Simulation summary

Lu-Th-Pd compound LuThPd2 (No. 38)
functional: DFT (PBE)
mass per unit volume: 11.15 g cm⁻³
signed distance to the hull of all other phases (positive above): -11 meV atom⁻¹
cohesive energy per atom: 5.32 eV per atom
DOS(E_F): 0.80 per eV per atom

strontium chromium vanadium oxide (Sr2CrVO6) (No. 225)
functional: r²SCAN+rVV10
mass per unit volume: 5.57 g cm⁻³
cohesive energy per atom: 5.97 eV per atom

hexagonal La2O3 (No. 164)
functional: r2SCAN meta-GGA
mass per unit volume: 6.58 g cm⁻³
signed distance to the hull of all other phases (positive above): -448 meV atom⁻¹
cohesive energy per atom: 6.96 eV per atom
experiment: density = 6.58 g/cm³, cohesive energy = 7.04 eV per atom

RbOH (P212121)
functional: r2SCAN meta-GGA
mass per unit volume: 3.60 g cm⁻³
signed distance to the hull of all other phases (positive above): -191 meV atom⁻¹
cohesive energy per atom: 3.38 eV per atom
experiment: RbOH (P21/m): density = 3.2 g/cm³ (298 K)

thallium lutetium oxide (TlLuO2) (No. 164)
functional: r²SCAN+rVV10
mass per unit volume: 10.39 g cm⁻³
cohesive energy per atom: 5.82 eV per atom

Li2GeVO5 (No. 129)
functional: r2SCAN meta-GGA
mass per unit volume: 3.78 g cm⁻³
signed distance to the hull of all other phases (positive above): 6 meV atom⁻¹
cohesive energy per atom: 5.19 eV per atom

TlInP2Se6 (No. 2)
functional: r²SCAN+rVV10
mass per unit volume: 5.33 g cm⁻³
signed distance to the hull of all other phases (positive above): -8 meV atom⁻¹
cohesive energy per atom: 3.20 eV per atom

Ti2Ge3O10 (No. 8)
functional: r2SCAN meta-GGA
mass per unit volume: 5.37 g cm⁻³
signed distance to the hull of all other phases (positive above): 32 meV atom⁻¹
cohesive energy per atom: 5.68 eV per atom

rubidium iron aluminum fluoride (RbFeAl2F9) (No. 65)
functional: DFT (PBE)
mass per unit volume: 3.47 g cm⁻³
signed distance to the hull of all other phases (positive above): 12 meV atom⁻¹
cohesive energy per atom: 4.84 eV per atom

CsCl-type ScPd
functional: DFT (PBE)
mass per unit volume: 6.90 g cm⁻³
cohesive energy per atom: 4.81 eV per atom
DOS(E_F): 0.68 per eV per atom

cesium titanium sulfide (Cs2TiS4) (No. 15)
functional: r²SCAN+rVV10
mass per unit volume: 3.69 g cm⁻³
signed distance to the hull of all other phases (positive above): 11 meV atom⁻¹
cohesive energy per atom: 4.11 eV per atom

potassium lithium gold oxide (K2LiAuO2) (No. 123)
functional: r²SCAN+rVV10
mass per unit volume: 4.55 g cm⁻³
cohesive energy per atom: 3.40 eV per atom

sodium bismuth copper oxide (NaBiCu2O4) (No. 123)
functional: r²SCAN+rVV10
mass per unit volume: 7.38 g cm⁻³
signed distance to the hull of all other phases (positive above): 78 meV atom⁻¹
cohesive energy per atom: 4.00 eV per atom

SrCa2H4Te (No. 160)
functional: r2SCAN meta-GGA
mass per unit volume: 3.18 g cm⁻³
cohesive energy per atom: 3.09 eV per atom

Zr-Au-Zn compound ZrAuZn (No. 194)
functional: r2SCAN meta-GGA
mass per unit volume: 11.17 g cm⁻³
signed distance to the hull of all other phases (positive above): -12 meV atom⁻¹
cohesive energy per atom: 4.04 eV per atom
DOS(E_F): 0.45 per eV per atom

Zr-Tl compound Zr5Tl3 (No. 140), without spin polarization
functional: r2SCAN meta-GGA
mass per unit volume: 9.69 g cm⁻³
cohesive energy per atom: 4.51 eV per atom
DOS(E_F): 1.14 per eV per atom